Calculated properties

Compound	Case	Method	Remark	Result
amorphous InGaZnO4 (cooled at 270 K/ps)	O atom (bonded to 2 In and 1 Ga; to 3 In and 1 Ga without the defect; 2.34 Å from the defect) at an O vacancy holding two H (charge 0; as two H on metals; the missing O was bonded to 2 In and 1 Ga; nearest metals Ga at 1.8 Å, In at 2.3 Å, Zn at 2.8 Å, In at 2.9 Å and Zn at 3.5 Å)	LAK on r2SCAN geometries	such values missed their lab check; a learned potential made the glass; includes a lasting rearrangement of the glass	¹⁷O quadrupole coupling constant (C_Q) 4.85 MHz
hydroxylated ($\bar{1}$11) surface of monoclinic HfO$_{2}$ with 2.3 terminal OH/nm² and 2.3 bridging OH/nm²	band of the antisymmetric Hf-O stretch of O bonded to two Hf (mixed with the skeletal bend at Hf bonded to seven O; one mode per cell) at the reacting site after the step O-H* + Hf(OMe)4 → O-Hf(OMe)3* + MeOH, A$_{cell}$ = 1.3 nm²	GGA-PBEsol	the product may have lower forms	mean length of the bonds involved in the stretch 1.937 angstrom
p(2×1)-O/Mo(110) (0.5 ML, threefold hollow)	B atom (in BH3; bonded to 3 H, and to O and Mo of the surface) of reacted B2H6 (split into B2H5 (on Mo and O) and H (on Mo)), surface coverage 0.89 nm⁻²	r2SCAN ΔSCF on r2SCAN+rVV10 geometries	its lab check passed, but had no case like this; other products may be lower	B 1s XPS peak position on a Fermi-referenced binding-energy scale calibrated with one measured line 189.87 eV
pristine Ru(0001)	reaction Hf(MeCp)2Me(OMe) → C14H19HfO* + H* (by C-H scission; Hf(MeCp)2Me(OMe) = methoxo(methyl)bis(methylcyclopentadienyl)hafnium) at a full inhibitor layer of butanal (bound by butanal → C4H7O* + ½ H2; 3.8 per nm²), less one molecule per cell,, 1.57 nm² periodic slab, gas held at 10 Pa	transition-state theory on optB88-vdW//r2SCAN+rVV10	not checked against measurements; with estimated vibrations	Arrhenius activation energy of the reaction from the adsorbed state at 250 °C 0.90 eV; lg(k/s⁻¹) for the reaction starting from the adsorbed state, 250 °C 1.8; lg(k$_{rev}$/s⁻¹), T = 250 °C 7.7; lg of the reactive collision probability at the surface at 250 °C -5.8
SiO$_{2}$ (amorphous, dried, strained and exposed Si, free OH: 1.4/nm²)	C atom (bonded to 2 H, O and C) of intact adsorbed SiMe3(OEt), surface coverage 0.69 nm⁻²	r2SCAN on r2SCAN+rVV10 geometries	one small patch, and a learned potential made the glass; the surface is metastable, as it has a lower form	Q$_{Bader}$ of C (ground state) 0.36 e; Q$_{Bader}$ of C (final state, incl. core-hole charge) -0.63 e; screening electrons gained by the adsorbate with the core hole (Bader count, which overstates charge transfer) 0.10
clean W(110) compared with amorphous SiO$_{2}$ with an OH density of 4.1 nm⁻²	initial uptake of (cyclopentadienyl)trimethoxohafnium after the inhibitor acetic acid (100 Pa; a full layer wherever it stays), at 10 Pa precursor	transition-state theory on rev-vdW-DF2//r2SCAN+rVV10 (no better than guessing on published processes)	this method missed its lab check on sticking probabilities; first steps on ideal surfaces, not a film's selectivity; one patch of a glass that a learned potential made; the slab has a lower form; this approach missed its lab check on selectivity; uptake on SiO2 may be too low; uptake on W(110) is rough	log10[uptake rate on W(110) / uptake rate on SiO$_{2}$] at 150 °C -30.9